DFT results

* silicon carbide [P63mc], one Al atom replacing one Si atom at the (4,2)-type single Shockley SF on (0001), 6H polytype, Zhdanov numbers counted towards the Si face, charge -1: HSE06 on r²SCAN geometries (remark: not checked against measurements) dopant segregation energy at the site closest to the fault plane, taken from the side of the polar fault with the lower dopant energy, negative values meaning segregation is favored 0.004 eV, minimum segregation energy over sites near the planar fault, for the side of the polar fault on which the defect has the lower energy, negative if bound to the fault -0.045 eV
* Al_Co defect 3.0 Å beneath the Co/Si-terminated (100) surface of CoSi: r²SCAN+rVV10 on rescaled rev-vdW-DF2 geometries (remark: the same calculation in rev-vdW-DF2 missed its lab check on pure metals; the slab may have a lower magnetic state) segregation energy ΔE_seg referenced to a like site 4.3 Å beneath the surface (negative values favour this site) -0.46 eV
* ruthenium [Fm-3m], Mn_Ru at the (111) CTB: PBEsol on r²SCAN geometries (remark: not checked against measurements; this method finds another magnetic state) ΔE_seg (site adjacent to the fault plane, nearest position, negative = segregation favored) -0.036 eV, ΔE_seg (most favorable site near the fault, negative = segregation favored) -0.037 eV
* indium arsenide [F-43m], manganese on an indium site at an antiphase domain boundary lying on (110), after sliding sideways from the ideal structure, charge -1: r2SCAN meta-GGA (remark: not checked against measurements) ΔE_seg (site adjacent to the fault plane, nearest position, negative = segregation favored) 0.339 eV, ΔE_seg (most favorable site near the fault, negative = segregation favored) -0.042 eV
* nickel monoaluminide [Pm-3m], copper on an aluminum site at an antiphase domain boundary lying on (112), with a shift of 1/2[11-1]: RPBE on r²SCAN geometries (remark: not checked against measurements) ΔE_seg (site adjacent to the fault plane, nearest position, negative = segregation favored) -0.368 eV
* copper [Fm-3m], Mg substituting for Cu at an intrinsic stacking fault (ISF) on (111): PBEsol on r²SCAN geometries (remark: not checked against measurements) ΔE_seg (site adjacent to the fault plane, nearest position, negative = segregation favored) -0.045 eV
* rhodium [Fm-3m], Ti_Rh at the (111) CTB: PBEsol on r²SCAN geometries (remark: not checked against measurements) ΔE_seg (site adjacent to the fault plane, nearest position, negative = segregation favored) -0.068 eV, ΔE_seg (most favorable site near the fault, negative = segregation favored) -0.112 eV
* Sn in place of one Co atom 0.7 Å below the Si-terminated CoSi2(111) surface, Sn relaxes off the site: rev-vdW-DF2 (remark: this method missed its lab check on pure metals; the thin clean slab is slightly more stable with its upper planes slid; reference state: metastable, as a structure with a displaced host atom lies lower) segregation energy ΔE_seg referenced to a like site 3.8 Å beneath the surface (negative values favour this site) -2.59 eV
* indium phosphide [F-43m], Al_In at the (111) CTB, a rotation twin, charge 0: HSE06 on r²SCAN geometries (VASP) (remark: not checked against measurements) ΔE_seg (site adjacent to the fault plane, nearest position, negative = segregation favored) 0.013 eV, ΔE_seg (most favorable site near the fault, negative = segregation favored) -0.004 eV
* silver [Fm-3m], Rh_Ag at the (111) CTB: RPBE on r²SCAN geometries (remark: not checked against measurements) ΔE_seg (site adjacent to the fault plane, nearest position, negative = segregation favored) 0.021 eV, ΔE_seg (most favorable site near the fault, negative = segregation favored) 0.013 eV
* aluminum nitride [P63mc], nitrogen vacancy at the (0001) I2 stacking fault, charge +1: PBEsol on r²SCAN geometries (remark: not checked against measurements) dopant segregation energy at the site closest to the fault plane, taken from the side of the polar fault with the lower dopant energy, negative values meaning segregation is favored 0.199 eV, minimum segregation energy over sites near the planar fault, for the side of the polar fault on which the defect has the lower energy, negative if bound to the fault 0.048 eV
* BAs [F-43m], As vacancy at the coherent twin boundary on (111), a rotation twin, charge +1: PBEsol on rescaled r²SCAN geometries (VASP) (remark: not checked against measurements; uncertain by about 0.005 eV from the potential step across the fault) dopant segregation energy at the site closest to the fault plane, taken from the side of the polar fault with the lower dopant energy, negative values meaning segregation is favored 0.091 eV, minimum segregation energy over sites near the planar fault, for the side of the polar fault on which the defect has the lower energy, negative if bound to the fault 0.006 eV
* molybdenum [Im-3m], substitutional Zn on the Mo site at the maximum of the generalized stacking fault energy (GSFE) curve for 1/2[1-11] slip on the (110) plane: PBEsol on r²SCAN geometries (remark: not checked against measurements) ΔE_seg (site adjacent to the fault plane, nearest position, negative = segregation favored) -0.548 eV
* cadmium sulfide [P63mc], iodine on a sulfur site at an I2-type (0001) stacking fault, charge +1: PBEsol on r²SCAN geometries (remark: not checked against measurements) dopant segregation energy at the site closest to the fault plane, taken from the side of the polar fault with the lower dopant energy, negative values meaning segregation is favored 0.016 eV, minimum segregation energy over sites near the planar fault, for the side of the polar fault on which the defect has the lower energy, negative if bound to the fault 0.003 eV
* Cl in place of one Ti atom 2.2 Å below the TiN(100) surface, Cl relaxes off the site: BEEF-vdW on rescaled rev-vdW-DF2 geometries (remark: the same calculation in rev-vdW-DF2 missed its lab check on pure metals; metastable, as the impurity lies over 1 eV lower away from the site; reference state: run without spin, though it may be magnetic) segregation energy ΔE_seg referenced to a like site 4.2 Å beneath the surface (negative values favour this site) 0.71 eV
* gallium nitride [P63mc], arsenic on a nitrogen site at an I2-type (0001) stacking fault, charge 0: PBEsol on r²SCAN geometries (remark: not checked against measurements) ΔE_seg (site adjacent to the fault plane, nearest position, negative = segregation favored) -0.082 eV